Simulation summary

compound	case	method	remark	result
H interstitial in the interfacial region of HfO2 on Ga-terminated (001) GaAs	0.1 Å into the amorphous HfO2 from interface 2, the lower cation-terminated (001) face of GaAs against HfO2, bonded to 1 O at charge +1, bonded to 1 Ga + 1 Hf at charge -1	HISS	one site in one model; shallow levels aren't counted	equilibrium charge state with E_F = E_VBM of GaAs 1 e; stable charge q at the GaAs conduction-band edge Fermi level position -1 e
gaseous Cu(vtms)	name: (vinyltrimethylsilane)copper	G0W0@ωB97X-D3(BJ)//ωB97X-D3(BJ)	not checked against measurements	electron binding energy of occupied level 1, numbered downward from the highest with degenerate levels taken together 5.8 eV; electron binding energy of occupied level 2, numbered downward from the highest with degenerate levels taken together 8.5 eV; electron binding energy of occupied level 3, numbered downward from the highest with degenerate levels taken together 8.8 eV; electron binding energy of occupied level 4, numbered downward from the highest with degenerate levels taken together 9.0 eV; electron binding energy of occupied level 5, numbered downward from the highest with degenerate levels taken together 10.9 eV; electron binding energy of occupied level 6, numbered downward from the highest with degenerate levels taken together 11.2 eV